crystal & space group & case & functional & remark & result \\
\hline
Ba5Ga2Al3Sn & P-6m2, hexagonal & Cd replacing Ga (Cd_{Ga}), 1-in-6 replacement & PBEsol & - & substitution energy 0.59 eV \\
Ga2Al3AsSb4 & P1, triclinic & Si replacing Sb (Si_{Sb}) (site 2 of 4), 1-in-12 replacement & r2SCAN & - & lattice constant a 4.248 Å; lattice constant b 6.033 Å; lattice constant c 11.31 Å; mean distance from the doped site to its 4 nearest neighbours 2.445 Å; change in volume per atom -1.736 % \\
MgAuBiTe3 & P2_1/m, monoclinic & Cd replacing Mg (Cd_{Mg}), 1-in-4 replacement & MS0 & - & density of states within about 0.4 eV of the Fermi level 0.226 states/eV per atom \\
RbCdIrCl6 & P312, trigonal & - & r²SCAN+rVV10 & doubtful & mean electron effective mass 4.25 m_e \\
Zr3V3C & Fd-3m, cubic & Bi replacing vanadium (Bi_{V}) (site 2 of 2), 1-in-12 replacement & optB86b-vdW & - & density of states within about 0.4 eV of the Fermi level 1.217 states/eV per atom \\
ZrCo2Al & Fm-3m & (110) surface, 8.5 Å film & EAM (force field) & - & surface energy 1.62 J/m2 \\
In4GaAs5 & I-4, tetragonal & - & WC & doubtful: it includes the strain energy of another functional's geometry & formation energy -0.24 eV/atom \\
Sn5S6Se4 & Cm, monoclinic & P replacing Se (P_{Se}) (site 3 of 4), 1-in-8 replacement & DD-r²SCANH & - & calculated gap between filled and empty levels 0.000 eV \\
SrRuFeO6 & P312, trigonal & Mn replacing Fe (Mn_{Fe}), 1-in-6 replacement & PBEsol & doubtful & largest spin moment on one atom 2.137 μB \\
Y2Zn4GaAl3 & P-4m2 & Hg substituting for Ga, 1 in 4 & r²SCAN-L & - & density of states within about 0.4 eV of the Fermi level 0.272 states/eV per atom \\
La8AsTe4S3 & R-3m, rhombohedral & neutral La vacancy (V_{La}) (next to 1 As, 2 S and 3 Te), supercell size: 32 atoms & r2SCAN & - & density of states within about 0.4 eV of the Fermi level 0.447 states/eV per atom \\
Mg9LaSc2 & C2/m & neutral Sc vacancy, 36-atom cell & AM05 & - & density of states within about 0.4 eV of the Fermi level 0.861 states/eV per atom \\